DFT results

Task: estimate the HISS result for Brᵢ× in ReCl₂Br₂ [Immm, No. 71] (simulation box of 30 atoms).
Answer: calculated widest gap near the Fermi level 1.764 eV, calculated gap between filled and empty levels 1.764 eV, net spin moment of the cell 1 μB and largest spin moment on one atom 1.567 μB

Q: What does r2SCAN give for the (010) surface of MnCoAlB2 [Amm2] (7.2 Å film)?
A: The net moment is 0.70 μB/atom.

Task: estimate the PBEsol result for BaIrRh₂In₄ [C2/m, No. 12].
Answer: volume 22.0 Å³/atom

Q: What does rVV10 give for an ultrathin sheet of RhTeBr [P2₁/m, No. 11] (1 ML)?
A: The cleavage energy is 0.39 J/m2.